Computed values

Crystal  Space group  System  Theory  Remark  Result  lab value
Cr2HfN7Ti4  R3m  -  MACE-MPA-0 (machine-learned potential)  -  energy of formation -1.37 eV per atom  -
ClNa  Fm-3m  on the lattice of NaBr  GW (G0W0 from PBE)  -  theoretical band gap 7.50 eV  unstrained ClNa (rock salt, Fm-3m): band gap = 8.75 eV (mostly low-temperature values)
O6PbSnSr2  C2/m  -  PBE  -  mean distance from the Sr site to its 12 nearest neighbours 2.980 Å  -
GeN8Si4Sn  Pm  +1% biaxial strain in the (001) plane  MACE-MPA-0 (machine-learned potential)  -  energy relative to the unstrained cell 2.248 meV/atom; mean in-plane stress, positive in tension 2.992 GPa  -
NTi  Fm-3m  on the lattice of HfN  LDA  -  mean distance to the nearest neighbour 2.233 Å; mean distance from the Ti site to its 6 nearest neighbours 2.233 Å  -
ClPZn2  P3m1  -  HSE06  -  theoretical smallest direct gap 0.437 eV  -
diamond-cubic Sn  -  -0.5% biaxial strain in the (111) plane  LDA  -  density of states within about 0.2 eV of the Fermi level 0.062 states/eV per atom; energy relative to the unstrained cell 0.435 meV/atom; mean in-plane stress, positive in tension -0.427 GPa  -
Mo2S3Se  -  sheet, +1.5% uniaxial strain along a shortest lattice vector  r2SCAN  doubtful  electron affinity 4.18 eV  -
AsGaNi2  Pmc2_1  +4.5% shear strain between [010] and [001]  PBEsol  -  density of states within about 0.2 eV of the Fermi level 0.381 states/eV per atom  -
Se4VW  P-6m2  -  vdW-DF2  -  density of states within about 0.2 eV of the Fermi level 0.141 states/eV per atom; spin polarisation near the Fermi level -46.96 %; largest spin moment on one atom 1.025 μB  -
Ge3Hf3Ti2  P6_3/mcm  -  PET-OMat-S (machine-learned potential)  -  lowest optical phonon at the zone centre (negative if imaginary) 74.27 cm⁻¹  -
HfN2Zr  P-6m2  -  RPBE  doubtful  mean Fermi velocity 4.815 10⁵ m/s  -
BaI2Li4Se2  P4/mmm  -  PBE+D3  without LO-TO splitting  top optical phonon 374 cm⁻¹  -
HfN  P-6m2  -  PET-OMAD-S (machine-learned potential)  -  shear modulus (Hill average) 135.6 GPa; Young's modulus (Hill average) 343.8 GPa; elastic constant C11 447.4 GPa; elastic constant C12 139.9 GPa; elastic constant C13 112.7 GPa; elastic constant C33 614.4 GPa  HfN (cubic, Fm-3m): shear modulus = 202 GPa; HfN (rock salt, Fm-3m): Young's modulus = 411 GPa
CN2SiTi2  P3m1  -  PBE  -  energy of formation -0.96 eV per atom  -
C2Mn6SiSn  P4/mmm  -1.2% biaxial strain in the (001) plane  PBEsol  -  net moment 0.55 μB per atom  -